Simulation summary

When the neutral S_{Se} defect (next to 1 Pt and 2 Sn) in a sheet of SnPtS2Se2 (36-atom simulation cell) is calculated with HSE06, the vertical distance between the top and bottom atoms is 2.902 Å, the mean outward relaxation of the nearest neighbours around the defect is -0.006 Å and the displacement d_max of the most displaced host atom is 0.037 Å.
When the neutral Zr_{Hf} defect in ordered Hf0.5Zr0.5AsS (C2) (30-atom simulation cell) is calculated with r2SCAN, the mean outward relaxation of the nearest neighbours around the defect is 0.013 Å and the displacement d_max of the most displaced host atom is 0.026 Å.
We ran r2SCAN on the neutral V_{Sn} defect in Pd8AuSn6 (R-3) (30-atom simulation cell) and found that its near-Fermi-level density of states (DOS, window half-width ≈ 0.4 eV) is 0.401 states/eV per atom.
We ran PBEsol on the Sb_{Zn} defect in ZnIn3AsTe4 (P1) (sublattice concentration 1/4) and found that its energy of substitution is 2.11 eV.
When Ca2LaAl9 (R-3m) is calculated with r2SCAN, the cell length a is 5.653 Å and the lattice parameter c is 26.65 Å.
When the neutral V_{N} defect (next to 1 Al and 3 Ga) in ordered Al0.5Ga0.5N (P3m1) (32-atom simulation cell) is calculated with PBEsol (remark: doubtful), the net magnetic moment of the simulation cell (spin only) is 0.121 Bohr magnetons and the highest spin moment of any atom is 0.016 Bohr magnetons.
When a sheet of Sn2PtS6 (R-3) (1 layer) is calculated with GW (G0W0 from PBE), the computed VBM–CBM gap is 3.63 eV.
We ran r²SCAN+D3(BJ) on the neutral v_{S} defect (site 3 of 6) in MoVS3Se (P3m1) (36-atom simulation cell) and found that its mean outward relaxation of the nearest neighbours around the defect is 0.450 Å and its displacement d_max of the most displaced host atom is 1.675 Å.